PBEsol on HSE06 geometries gives the complex formed by Sn-site Al and a vacancy on the O sublattice in rutile tin(IV) oxide (P4_2/mnm) (charge +2, spin 1/2, about Cs symmetry, nucleus: Sn with 6 O at 2.04 to 2.08 Å, 4.63 Å from the atom with the most spin) (remark: the isotropic part lacks core polarization) a Fermi contact term of the ¹¹⁹Sn hyperfine interaction of 24.5 MHz and a ¹¹⁹Sn dipolar hyperfine coupling T (A∥ = a_iso + 2T) of 0.35 MHz.